Q: What does AM05 give for WRhO4 (space group Cmmm) (on the lattice of WCrO4)?
A: The computed band gap is 0.00 eV.

Task: estimate the PBEsol result for Cd3In2GaSb3S3 (space group Cm).
Answer: average volume per atom 28.7 Å3/atom

Task: estimate the rSCAN result for K₂AgTlI₄ (potassium silver thallium iodide) (space group P2/m, #10).
Answer: computed band gap 2.98 eV

Q: What does HSE06 give for BaTlS6I (space group P-6m2)?
A: The average volume per atom is 33.6 Å3/atom.